Computed values

one Mo atom on free-standing monolayer graphene with a single C vacancy at 4% biaxial stretching, where it lands by r²SCAN+rVV10 -> Bader effective charge of Mo, positive for electron loss 1.26 e, local magnetic moment on the Mo atom from Hirshfeld partitioning 1.74 μ_B, total magnetic moment 2 μ_B, minimum Mo–C distance 1.96 angstrom
interstitial H in a stack of amorphous Al2O3 between Mo(110) electrodes, 2.7 Å inside the electrode from interface 1, 8.9×10¹³ per cm² by r²SCAN (remark: one site in one model; only its sign was checked against measurements) -> shift of the metal/oxide barrier for electrons (positive toward higher effective work function) 0.03 eV
an adlayer of BH on Co(0001), 0.85 nm² cell by rev-vdW-DF2 -> electron work function at a surface coverage of 11.8 nm⁻² 5.55 eV, average net Bader charge on each adsorbate at 11.8 nm^-2 0.00 e, electron work function at a surface coverage of 14.1 nm⁻² 5.70 eV, average net Bader charge on each adsorbate at 14.1 nm^-2 0.00 e, electron work function at a surface coverage of 18.8 nm⁻² 5.50 eV, average net Bader charge on each adsorbate at 18.8 nm^-2 0.11 e
β-Si<sub>3</sub>N<sub>4</sub>(0001) covered with NH<sub>2</sub> (6.0 nm⁻²) and NH (6.0 nm⁻²), band of the rock of CH2 bonded to C and Si (mixed with the bend of NH bonded to two Si; rock of CH2 bonded to two C; the lower in wavenumber of 2 such; one mode per cell) at the reacting site after the step N-H* + Si(nPr)Cl3 → N-Si(nPr)Cl2* + HCl, 1.5 nm² cell by r²SCAN+rVV10 (remark: such values missed their lab check in r2SCAN+rVV10; the product may have lower forms; less sure, as it couples to atoms that were held) -> band position (harmonic approximation) 681 cm⁻¹
the reaction Si2Cl6* → 2 SiCl3* on Co/Si-terminated CoSi(100) by optB88-vdW//rev-vdW-DF2 (remark: not checked against measurements) -> Δ<sub>r</sub>E for separately adsorbed species -1.20 eV
the reaction cyclo[C(CH(CH3)2)CH(O)CHC(CH2)CHCH]* → cyclo[C(C(CH3)2)CH(O)CHC(CH2)CHCH]* + H* on Ru(0001) by RPBE//rev-vdW-DF2 (remark: not checked against measurements) -> Δ<sub>r</sub>E for separately adsorbed species 0.30 eV
4H-SiC(0001), otherwise H-terminated, reaction SiHCl3(g) → SiCl3* + H* (dissociative adsorption) at two neighbouring top atoms (bare Si and bare Si), 0.98 nm² cell by transition-state theory on RPBE//r²SCAN+rVV10 (remark: r2SCAN+rVV10 missed its lab check on barriers; a barrierless path may exist; a spin crossing wasn't calculated; its electronic state is in doubt) -> log10(rate/s⁻¹) per free site from the gas at 1 Torr, 1100 °C 0.7, log10(rate/s⁻¹) per free site from the gas at 1 Torr, 1350 °C 1.0, log10(rate/s⁻¹) per free site from the gas at 1 Torr, 1600 °C 1.3
gas-phase dissociative ionization e⁻ + AlMe3(OH2) → AlMe2(OH2) + CH3⁺ + 2 e⁻ by B2GP-PLYP-D3(BJ)//ωB97X-D3(BJ) (remark: not checked against measurements) -> 0 K thermochemical threshold energy 13.37 eV
decomposition of surface-bound CH<sub>3</sub>N(CH<sub>3</sub>)CH<sub>2</sub>C(CH<sub>3</sub>)(O)O to surface-bound CH<sub>3</sub>N(CH<sub>3</sub>)CH<sub>2</sub>C(CH<sub>3</sub>)O and oxygen adatom on Cu(111) by harmonic transition-state theory on rev-vdW-DF2 (remark: this method missed its lab check on barriers; a lower minimum than the products' lies just after the saddle) -> log10 of the reverse reaction rate per site in s⁻¹ at unit coverages and 300 °C 12.3
InGaZnO<sub>4</sub> (amorphous, quench rate = 3 K/ps), Ga atom (bonded to 4 O; 2.78 Å from the defect) at an O vacancy holding one H (charge -1; as H on metal; the missing O was bonded to 3 In; nearest metals In at 1.9 Å, In at 1.9 Å, In at 2.0 Å, Zn at 2.9 Å and Ga at 3.5 Å) by r²SCAN (remark: not checked against measurements; a learned potential made the glass; metals trap two of the electrons, and in HSE06 such forms are almost never as stable as charge +1; includes a lasting rearrangement of the glass; without the cell's charged background, about 0.2 eV higher per unit of positive charge; with the core hole its sign may differ) -> initial-state Ga 1s core-level shift (CLS) from the mean Ga binding energy in the defect-free film 0.49 eV, initial-state chemical shift of the Ga 1s XPS binding energy from the same atom's defect-free value -0.15 eV
InGaZnO4 (R3m) with Zr on 25% of the In sites (3.1×10²¹ cm⁻³), crystal with Ga and Zn in separate layers, periodic array of neutral dopants, at the undoped r2SCAN lattice, no spin-orbit coupling by TASK on r²SCAN geometries (remark: not checked against measurements) -> electron Fermi energy (E<sub>F</sub> − E<sub>c</sub>) with the donors replaced by host atoms and their electrons compensated by jellium 1.933 eV
thermal ALD of IrSi on Si-terminated IrSi(011) (axes b < a < c) from Ir(EtCp)(cod), then SiH3CH3, doses: 10 Pa for 2 s then 100 Pa for 10 s, with 5 s purges, cod: 1,5-cyclooctadiene by a mean-field microkinetic model on RPBE//rev-vdW-DF2 (worse than guessing on published processes) (remark: this model missed its lab check; growth from the precursor alone may be false; the model has no sink for the precursor's carbon, so any that stays limits growth; no growth of IrSi, with solid C favoured; that may be false, as this functional puts deposition too far uphill; not yet steady) -> net growth per cycle (GPC) of Ir at 100 °C 0.00 atoms/nm², net growth per cycle (GPC) of Si at 100 °C 0.011 atoms/nm², net growth per cycle (GPC) of Ir at 200 °C 0.00 atoms/nm², net growth per cycle (GPC) of Si at 200 °C 0.00 atoms/nm², net growth per cycle (GPC) of Ir at 300 °C 0.00 atoms/nm², net growth per cycle (GPC) of Si at 300 °C 0.00 atoms/nm²
oxygen interstitial close to the amorphous Al<sub>2</sub>O<sub>3</sub>/amorphous InGaZnO<sub>4</sub> interface, 0.5 Å into the amorphous InGaZnO4 from interface 1, bonded to 1 O at charge +2, bonded to 2 Ga + 1 Zn at charge -2, Fermi level at the VBM of amorphous InGaZnO4, against O2 molecules by HSE (remark: one site in one model; not checked against measurements) -> E^f (q = +2) -1.10 eV, E^f (q = +1) 0.00 eV, E^f (q = 0) 1.30 eV
Sb-substituted Al<sub>3</sub>Ta(110) (Al-terminated, one Al → Sb, site depth 5.3 Å) by BEEF-vdW on rescaled rev-vdW-DF2 geometries (remark: the same calculation in rev-vdW-DF2 missed its lab check on pure metals) -> ΔE for host + SbH<sub>3</sub>(g) → host with Sb in place of one Al + 3/2 H<sub>2</sub>(g) + Al(s) 0.21 eV
uncovered Cu(111) compared with a SiOCH surrogate, methylated amorphous SiO<sub>2</sub> carrying 2.8 Si-bound CH<sub>3</sub> and 1.4 OH per nm², initial uptake of AlCl3 after the inhibitor (dimethylamino)trimethylsilane (100 Pa; a full layer wherever it stays), precursor at 10 Pa by transition-state theory on r²SCAN+rVV10 (no better than guessing on published processes) (remark: this method missed its lab check on sticking probabilities; first steps on ideal surfaces, not a film's selectivity; one patch of a glass that a learned potential made; the limits are for a further step that takes 1 s or no time; the slab may have a lower form; this approach missed its lab check on selectivity; uptake on Cu(111) may be too high) -> lower bound on the orders of magnitude by which uptake is faster on Cu(111) than on SiOCH at 150 °C 0.0, lower bound on the orders of magnitude by which uptake is faster on Cu(111) than on SiOCH at 250 °C 5.4, lower bound on the orders of magnitude by which uptake is faster on Cu(111) than on SiOCH at 350 °C 2.8, upper estimate of log10 of the uptake rate on Cu(111) relative to SiOCH at 150 °C 7.5, upper estimate of log10 of the uptake rate on Cu(111) relative to SiOCH at 250 °C 7.0, upper estimate of log10 of the uptake rate on Cu(111) relative to SiOCH at 350 °C 6.7
two-atom system of uncharged Co and Mo in free space, lowest electronic state found, relative to the separate atoms by scalar-relativistic MP2 (remark: not checked against measurements; far from CCSD(T), as second order isn't enough) -> pair potential V(r) at r = 1.2 Å 30.33 eV, pair potential V(r) at r = 1.3 Å 14.61 eV, pair potential V(r) at r = 1.4 Å 5.800 eV, pair potential V(r) at r = 1.5 Å 1.242 eV, pair potential V(r) at r = 1.6 Å -3.449 eV
rock salt AlN with Lu on 4.17% of the cation sites, stress-free, one quasi-random Al46Lu2N48 cell by HSE06 on r²SCAN+rVV10 geometries (remark: not checked against measurements) -> valence band offset relative to the wurtzite phase (anion-aligned) 0.97 eV, CBM offset from the wurtzite phase with alignment at the anions 0.90 eV
gas-phase reaction AsH<sub>2</sub>(SH)⁻ → AsH<sub>2</sub>⁻ + SH by ωB97M-V//ωB97X-D3(BJ) (remark: not checked against measurements) -> reaction energy for dissociation at 0 K 1.65 eV
TiN(111), with a full layer of O in the places of the next N, and H on one O in three, reaction O-H* + Hf(NMe2)4 → O-Hf(NMe2)3* + HNMe2 (first ligand exchange), 0.93 nm² cell by RPBE//r²SCAN+rVV10 (remark: not checked against measurements; other bonds change too) -> reaction energy from separated reactants to separated products -1.26 eV, reaction energy to the adsorbed product state, referenced to the separated reactants, before desorption 0.25 eV
gas-phase reaction GaH2(SH) → GaH + H2S by r²SCAN-D4//PBE0-D3(BJ) (remark: not checked against measurements) -> single-step enthalpy barrier at 298 K 213.3 kJ mol⁻¹
aqueous [HfCl(OH)<sub>3</sub>(H<sub>2</sub>O)<sub>2</sub>] complex, distorted octahedral, singlet by ωB97M-V/SMD//B3LYP-D4 with no outer waters -> Wiberg bond index (WBI) between Hf and Cl 0.62, smallest Wiberg bond order among the Hf–OH bonds 0.81, Hf–OH Wiberg bond order (highest value) 0.88, Hf–OH₂ bond order (Wiberg) 0.30
free-standing (111) slab of polar orthorhombic (Pca21) ZrO<sub>2</sub> with 5 cation layers, polar axis c, with 1 H2O taken up on each face per 46 Å² cell by r²SCAN+rVV10 (remark: not checked against measurements; it may have no barrier to the lower form; only metastable) -> average length of the bond from OH to its 1 coordinating metal ion at the negative polar termination 2.02 angstrom, mean net charge from Bader analysis of OH with 1 cation neighbour on the polarisation's negative face -0.64 e, average cation–OH bond length for 2-fold coordinated OH on the negative polar surface 2.16 angstrom, mean Bader charge of μ_2-OH on the face at the negative end of the polarization -0.68 e
Ru(EtCp)2 adsorbed on bare Ti(0001), coverage 0.84 per nm², reacted: split into RuC14H16 (on Ti) and 2 × H (on Ti), 1 Ru-C and 2 C-H bonds opened by rev-vdW-DF2 (remark: the same calculation in r2SCAN+rVV10 missed its lab check; the program warned about an electronic state; other products may be lower) -> energy of reactive adsorption from the gas phase, negative for exothermic adsorption -6.25 eV
wurtzite AlN with Mg on 8.33% of the cation sites and V on 4.17% of the cation sites, stress-free, one quasi-random Al42Mg4V2N48 cell, single domain by LDA (remark: the same calculation in r2SCAN+rVV10 missed its lab check) -> piezo coefficient d33 7.4 pm/V, piezo coefficient d31 -3.0 pm/V, piezo coefficient d15 -3.1 pm/V, effective piezoelectric coefficient d33,f of a clamped film along c 5.30 pm/V
Hf<sub>0.5</sub>Zr<sub>0.5</sub>O<sub>2</sub>:Si (Pca2₁, Si on 6.25% of cation sites), (111) film at 0% biaxial strain, one quasi-random Hf15Zr15Si2O64 cell, uniform polarization reversal with the polar and spacer layers swapping roles by HSE06 on r²SCAN+rVV10 geometries (remark: not checked against measurements; may be too low, as this method's own top may lie elsewhere; another path to the same state is lower) -> energy barrier for polarization reversal 21.2 meV per formula unit
clean RuAl(110), O atom (bonded to Ru, and to Al and 2 Ru of the surface; one of 4 alike) of intact adsorbed RuO4, coverage 1.00 per nm² by r²SCAN on r²SCAN+rVV10 geometries (remark: partly dissociated, with a bond stretched by over 18%; at best metastable, as a reacted form is lower) -> Q<sub>Bader</sub> of O (ground state) -1.06 e, Bader charge on O in the core-hole state, including the charge of the hole -0.75 e, core-hole-induced increase in the adsorbate's Bader electron count (overestimates CT) 0.79
amorphous In-Ga-Zn-O (In:Ga:Zn = 2:1:1), O atom (bonded to 2 In and 2 Zn; 3.33 Å from the defect) at an O vacancy (charge 0; the missing O was bonded to 3 In and 1 Zn; nearest metals Zn at 1.7 Å, In at 1.8 Å, In at 2.2 Å, In at 2.6 Å and Zn at 3.5 Å) by LAK on r²SCAN geometries (remark: such values missed their lab check; a learned potential made the glass) -> ¹⁷O quadrupole coupling constant (C_Q) -2.18 MHz
substitutional defect C_Se in an unsupported 1T-PtSe<sub>2</sub> sheet one monolayer thick by r²SCAN+rVV10 with spin–orbit coupling (remark: such values missed their lab check) -> acceptor ionization energy (0/1-) 1.51 eV, E<sub>c</sub> − ε(0/1-) -0.11 eV, (0/-1) charge transition level relative to the vacuum level -4.24 eV
N on O's site in a stack of monoclinic HfO<sub>2</sub>(010) between TiN(001) electrodes with 7.5 more O per nm², 1.5 Å from the electrode's outer plane at interface 1, at a site bonded to 1 Hf + 1 Ti, 9.4×10¹³ per cm² by HSE (remark: one site in one model) -> electron transfer to the electrode from the defect (QTAIM/Bader), number of electrons -0.43, atoms-in-molecules (AIM) net charge on the nitrogen atom -1.47 e
gas-phase dissociative electron attachment e⁻ + MoCp(CO) → MoCp⁻ + CO by r²SCAN-D4//ωB97X-D3(BJ) (remark: not checked against measurements; a ground state's spin is unsure) -> 0 K thermochemical threshold energy 1.33 eV
initially bare bixbyite In2O3(111), after replacing 1.7 O per nm² by S, reaction O(surface) + H2S(g) → S(surface) + H2O(g), 1.78 nm² cell by RPBE//r²SCAN+rVV10 (remark: not checked against measurements) -> avg. reaction energy, zero to current coverage -1.11 eV, mean ΔE<sub>rxn</sub> from 0.6 nm⁻² up to this coverage -1.11 eV
alpha-Al<sub>2</sub>O<sub>3</sub>, complex of a substitutional N impurity at the O site and the O vacancy, charge 0, spin 1/2, about C1 symmetry, nucleus: Al with 5 O at 1.84 to 1.94 Å, 3.39 Å from the atom with the most spin by DD-PBE0 on HSE06 geometries (remark: the isotropic part lacks core polarization) -> ²⁷Al isotropic hyperfine coupling constant 178 MHz, ²⁷Al anisotropic hyperfine constant b (A∥ = a + 2b) 14.1 MHz